Compound & Symmetry & Functional & Result \\
\hline
CsErZnTe3 & Cmcm & r2SCAN+rVV10 & root mean square displacement (RMSD) of Cs along the crystallographic a axis at 298 K 0.144 Å; rms vibrational amplitude of Cs in the b direction at 298 K 0.141 Å; √⟨u_c²⟩ of Cs at 298 K 0.181 Å; root mean square displacement (RMSD) of Er along the crystallographic a axis at 298 K 0.101 Å; rms vibrational amplitude of Er in the b direction at 298 K 0.131 Å; √⟨u_c²⟩ of Er at 298 K 0.104 Å \\
monoclinic AgO & - & r²SCAN & root mean square displacement (RMSD) of Ag along the crystallographic a axis at 298 K 0.111 Å; rms vibrational amplitude of Ag in the b direction at 298 K 0.121 Å; √⟨u_c²⟩ of Ag at 298 K 0.109 Å; root mean square displacement (RMSD) of O along the crystallographic a axis at 298 K 0.111 Å; rms vibrational amplitude of O in the b direction at 298 K 0.116 Å; √⟨u_c²⟩ of O at 298 K 0.098 Å \\
tetragonal LiUO2(AsO4)·4H2O & #85 & r2SCAN+rVV10 & √⟨u_c²⟩ of Li at 298 K 0.156 Å; rms thermal displacement of Li atoms normal to the c axis at 298 K 0.154 Å; √⟨u_c²⟩ of U at 298 K 0.119 Å; rms thermal displacement of U atoms normal to the c axis at 298 K 0.094 Å; √⟨u_c²⟩ of H at 298 K 0.194 Å; rms thermal displacement of H atoms normal to the c axis at 298 K 0.198 Å \\
rhombohedral B3O9ScSr3 & #148 & r²SCAN & √⟨u_c²⟩ of O at 298 K 0.086 Å; rms thermal displacement of O atoms normal to the c axis at 298 K 0.095 Å \\